At the LAK on r2SCAN geometries level, an O atom (bonded to 1 Ga and 2 Zn at 1.86 to 1.96 Å) in amorphous InGaZnO4 (defect-free, quenched sample 4) (remark: such values missed their lab check; a learned potential made the glass) shows a C_Q (e²qQ/h) of ¹⁷O of 5.17 MHz. At the LDA level, wz-GaN (biaxially strained (-1%) (0001) film, coherent polarization reversal through the layered hexagonal phase) (remark: the same calculation in r2SCAN+rVV10 missed its lab check; real films switch at far lower fields) shows a forward intrinsic coercive field (maximum-slope estimate from the switching path) of 52.0 MV/cm and an E_c (intrinsic, max. path slope, backward) of 52.0 MV/cm. At the r2SCAN+rVV10 with HSE06 band edges + a hydrogenic model with r2SCAN's band mass level, potassium at an interstitial site in zinc-blende InAs in F-43m (under the most favourable growth conditions for the dopant, Δμ_K = -0.99 eV relative to the elemental phase) (remark: a lower state may be missing; not checked against measurements) shows a defect formation energy at the valence band maximum (q = 0) of 1.67 eV. At the r2SCAN+rVV10 level, the etch step *Al + *OH + HF(g) → *Al-F + H2O(g) (HF turning OH into H2O) on slab of AlN(10-10) with one OH adsorbed at each top-layer Al site and one H at each top-layer N site (computational cell spanning 0.93 nm² in the surface plane) (remark: the surface is metastable, as it has a lower form; charges from the smooth valence density) shows a transition-state Bader charge q of the reacting oxygen atom of -1.46 e, a transition-state Bader charge q of the reacting fluorine atom of -0.83 e and a transition-state Bader charge q of the reacting hydrogen atom of 0.70 e. According to LDA, Ga-substituted wurtzite AlN (66.7% cation-site substitution) (unstressed, disorder represented by a single Ga32Al16N48 quasirandom cell) has an a of 3.130 Å and a cell parameter c of 5.084 Å. According to PBEsol, the band of the N-H stretch of weakly hydrogen-bonded NH bonded to two Si (one mode per cell) on amorphous Si3N4 with 4.3 F and 4.3 NH per nm² (cell covering 1.2 square nanometres) (remark: not checked against measurements; one small patch, and a learned potential made the glass; rough, from few k-points) has a per-cell infrared absorption intensity summed over x and y in the surface plane of 110 km/mol. According to r2SCAN+rVV10, a shorted capacitor of polar (Pca21) ZrO2 (001) between NiO2-ended LaNiO3(001) electrodes (8 cation planes thick, cubic perovskite LaNiO3 strained to fit the film, abrupt single-domain model, polarization counted from cubic fluorite, planes counted from the interface that the polarization points away from) (remark: not checked against measurements; the electrode is strained by up to 5.7%; an electrode reconstructed) has a layer-projected DOS at the Fermi energy, cation layer 7 of 0.0018 per eV per cation and a layer-projected DOS at the Fermi energy, cation layer 8 of 0.012 per eV per cation. According to HSE06//r2SCAN+rVV10, the removal of one surface atom as H2O(g) on anatase TiO2 (001), hydroxylated with 4.7 terminal OH per nm², at a HCl coverage of 3.1 per nm² (simulation cell with a 1.28 nm² cross-section parallel to the surface) (remark: not checked against measurements; an upper bound) has a lowest removal energy found among the sites, with any ligands supplied by the surface of 1.09 eV. At the rev-vdW-DF2//r2SCAN+rVV10 level, dimethylbis(methylcyclopentadienyl)hafnium adsorbed on a full inhibitor layer of acetic acid (bound by AcOH + OH* → C2H3O2* + H2O; 6.7 per nm²) on amorphous HfO2 surface with an OH density of 6.7 nm⁻² (cell footprint 1.19 nm²) (remark: not checked against measurements; one patch of a glass that a learned potential made) shows a molecular ΔE_ads (negative for binding) of -0.74 eV. According to RPBE, interstitial H at the coincidence interface of B20 CoSi(001) with Ru(0001) (Γ = 1/0.96 atoms/nm², 5:15 interface supercell, twisted by 11.6°, Ru lattice strained 2.5% and -1.4%) (remark: not checked against measurements; an idealized interface, with no sites tried inside the Ru; the interface was relaxed in a higher electronic state) has a segregation energy of the most favorable segregation site, with respect to an interstitial site in bulk CoSi (negative for binding) of -0.72 eV. According to r2SCAN on r2SCAN+rVV10 geometries, one N2 molecule in amorphous Si4O5N2 (at one cell's bottleneck, in a ring of 7 Si, 3 N and 4 O atoms, centred 2.18 Å from the nearest atom of the undisturbed glass, closest contact N to O 2.36 Å) (remark: not checked against measurements; a learned potential made the glass) has a permeation barrier (highest point on the lowest-barrier path through the glass, relative to the free gas) of 2.56 eV and a percolation barrier for diffusion through the glass, measured from the deepest site of 2.38 eV. At the LAK on r2SCAN geometries level, an O atom (bonded to 4 In; 3.00 Å from the defect) at an O vacancy holding one H (charge +1; as H on metal; the missing O was bonded to 3 In and 1 Zn; nearest metals In at 1.9 Å, In at 2.5 Å, Zn at 2.6 Å, In at 2.7 Å and In at 3.3 Å) in non-crystalline In–Ga–Zn oxide with [In]:[Ga]:[Zn] = 2:1:1 (remark: such values missed their lab check; a learned potential made the glass; includes a lasting rearrangement of the glass) shows a C_Q (e²qQ/h) of ¹⁷O of -2.62 MHz. According to HSE06-D3(BJ)//r2SCAN+rVV10, the reaction Al* + F* + Ga(NMe2)3(g) → Al(NMe2)* + GaF(NMe2)2(g) at the added Al atom (originally bonded to 5 F) on α-AlF3(01-12) with an added AlF3 monomer (simulation cell with a 1.92 nm² cross-section parallel to the surface) (remark: not checked against measurements) has a ligand uptake energy (negative = exothermic) of -0.37 eV. At the r2SCAN+rVV10 level, ZnMe2 adsorbed on Si(100)-(2×1), with one Cl on each dimer atom (adsorbed as the whole molecule, 0.85 per square nanometre) (remark: at best metastable, as a reacted form is lower in r2SCAN+rVV10) shows a total Bader charge summed over the adsorbate atoms, net of nuclear charge of 0.01 e and a vacuum-level change caused by the adsorbate of 0.08 eV. At the ωB97M-V//ωB97X-D3(BJ) level, gaseous HfCl3(OCH2CF3) (name: trichloro(2,2,2-trifluoroethoxo)hafnium) (remark: not checked against measurements) shows a VIE of 11.67 eV, an adiabatic ionization energy (rearranged cation) of 10.67 eV, a vertical electron affinity of 0.10 eV, an EA_ad of 0.95 eV and a vertical detachment energy (VDE) of the anion of 2.47 eV. According to ωB97M-V/SMD//B3LYP-D4, the aqueous cleavage of the Al-N bond of Al(OH)2(H2O)-NHAl(OH)2(H2O) (a cluster model of AlN) by HCl (3 further explicit waters, etchant at 1 mol/L, its parts already together, a path on which the metal first binds the new group) (remark: this method missed its lab check; includes the metal's uptake of water; the metal may hold too few waters; forms with a further bridge, which can be much lower, were left out) has an electronic energy of the pre-reaction complex with respect to the separated reactants of -117.0 kJ mol⁻¹, a TS1 electronic energy relative to the free reactants (Al-Cl bond forms) of -80.5 kJ mol⁻¹, an INT electronic energy vs. separated reactants (non-water ligand added to metal, target bond unbroken) of -99.2 kJ mol⁻¹, a relative electronic energy of TS2 (Al-N scission, separated reactants as zero) of -47.6 kJ mol⁻¹ and an E_elec(PC) rel. to isolated reactants of -132.2 kJ mol⁻¹.